First-principles data

r²SCAN+rVV10 run on hexagonal Rb3Sb (space group P63/mmc) finished: magnetic moment per atom = 0.00 Bohr magnetons per atom
r²SCAN+rVV10 run on RbLi3TiSe4 (space group P-43m) finished: magnetic moment per atom = 0.00 Bohr magnetons per atom
DFT-r2SCAN run on Ga2Ba3Si2 (space group Immm) finished: magnetic moment per atom = 0.00 Bohr magnetons per atom
DFT-r2SCAN run on KAuTe (space group P63/mmc) finished: magnetic moment per atom = 0.00 Bohr magnetons per atom
DFT-r2SCAN run on NaKO (space group P4/nmm) finished: magnetic moment per atom = 0.00 Bohr magnetons per atom
DFT-HSE06 run on Zn2SiS4 (space group I-4) finished: magnetic moment per atom = 0.00 Bohr magnetons per atom
r²SCAN+rVV10 run on Sb2Te3 (space group P-3m1) finished: magnetic moment per atom = 0.00 Bohr magnetons per atom
DFT-r2SCAN run on CdHf (space group P4/nmm) finished: magnetic moment per atom = 0.00 Bohr magnetons per atom
DFT-r2SCAN run on AlSrSiN3 (space group Cc) finished: magnetic moment per atom = 0.00 Bohr magnetons per atom
DFT-r2SCAN run on InRbClF3 (space group Cmcm) finished: magnetic moment per atom = 0.00 Bohr magnetons per atom
r²SCAN+rVV10 run on Cu3YTe3 (space group R-3) finished: magnetic moment per atom = 0.00 Bohr magnetons per atom
DFT (LDA) run on TlLiSe (space group P4/nmm) finished: magnetic moment per atom = 0.00 Bohr magnetons per atom